Crystal	System	Theory	Remark	Calculated occupied–unoccupied gap at the Brillouin-zone centre (96-atom periodic sheet) [eV]
one F atom on suspended monolayer hexagonal BN with a 21.8° tilt boundary composed of pentagon and heptagon rings that has N–N bonds	as landed from above on the face-asymmetric relaxed defect (upper side defined)	HSE06-D3(BJ) on r2SCAN+rVV10 geometries	the gap may be that of the cell's other boundary	1.65